DFT results

## Te in place of As at the interface of TiN(001) on In0.5Ga0.5As(001), 1.44×10¹⁴ per cm²
r2SCAN results
remark: the Fermi level reaches a band edge; an idealized interface; this method failed its lab check on Si and Ge
electron SBH: -0.08 eV
p-type SBH: 0.37 eV

## HfB₂ on top of 6H-SiC(0001)
r2SCAN with HSE06 band edges results
remark: this method failed its lab check
Schottky barrier to the conduction band: 0.62 eV
Schottky barrier to the valence band: 2.29 eV

## P63/mmc Ru(10-11) on 6H SiC(10-10)
r2SCAN+rVV10 with HSE06 band edges results
remark: this method failed a lab check: a barrier's change between two metals on one substrate
Schottky barrier to the conduction band: 1.57 eV
Schottky barrier to the valence band: 1.34 eV

## LaSF(001) covered by BaNb₄O₆(001)
r2SCAN+rVV10 with HSE06 band edges results
remark: this method failed a lab check: a barrier's change between two metals on one substrate
Schottky barrier to the conduction band: -0.29 eV
Schottky barrier to the valence band: 2.64 eV